At the r²SCAN+rVV10 level, lanthanum atom replacing molybdenum in a free-standing 2H-MoSe$_{2}$ monolayer (remark: such values missed their lab check) shows a (+/0) level relative to the valence band maximum of -0.21 eV, a (+/0) level's depth below the conduction band minimum of 1.79 eV, a (+1/0) charge transition level relative to the vacuum level of -5.79 eV, a (0/-) level relative to the valence band maximum of 0.79 eV, a (0/-) level's depth below the conduction band minimum of 0.78 eV and a (0/-1) charge transition level relative to the vacuum level of -4.79 eV.

At the DFT (r2SCAN) level, N on O's site next to Sn on Hf's site in monoclinic HfO2 (P21/c) (in its lowest form at each charge) (remark: its two charges lie on unlike sites or axes; not checked against measurements) shows a (2+/+) level relative to the valence band maximum of 0.95 eV, a pressure dependence of the (+2/+1) level above E$_{V}$, d(E$_{T}$ − E$_{V}$)/dP of 2 meV/GPa and a pressure coefficient of E$_{C}$ − ε(+2/+1) of 3 meV/GPa.